{"formula": "indium phosphide (InP)", "case": "P_In–Mg_In center, lowest-energy configuration for each charge state", "xc": "DFT-HSE06", "remark": "a charge isn't stable at this strain", "ε(0/-1) − E_VBM at ΔV/V = +1.5% (hydrostatic) [eV]": 1.296, "thermodynamic transition level 0/-1 above the valence band edge for +2% biaxial strain on (001), in the most stable defect orientation [eV]": 1.186}
{"formula": "cuprite (cuprous oxide)", "case": "V_Cu–Cl_O center, lowest-energy configuration for each charge state", "xc": "DFT-HSE06", "remark": "the supercell may bias an open shell's anisotropy; a charge isn't stable at this strain; not checked against measurements", "ε(0/-1) − E_VBM at ΔV/V = +1.5% (hydrostatic) [eV]": 2.158, "thermodynamic transition level 0/-1 above the valence band edge for -2% biaxial strain on (001), in the most stable defect orientation [eV]": 1.961, "thermodynamic transition level 0/-1 above the valence band edge for +2% biaxial strain on (001), in the most stable defect orientation [eV]": 2.000, "thermodynamic transition level (0/-1) relative to the valence band maximum, uniaxial stress along [110] giving -1% strain, energetically preferred orientation [eV]": 2.019, "thermodynamic transition level (0/-1) relative to the valence band maximum, uniaxial stress along [110] giving +1% strain, energetically preferred orientation [eV]": 2.036}
{"formula": "gallium nitride (GaN)", "case": "Zn_Ga–F_N center, lowest-energy configuration for each charge state", "xc": "DFT-HSE06", "remark": "a charge isn't stable at this strain; not checked against measurements", "ε(+1/-1) − E_VBM at ΔV/V = +1.5% (hydrostatic) [eV]": 3.165, "(+1/-1) charge transition level above the VBM at +2% biaxial strain in the (001) plane [eV]": 3.140}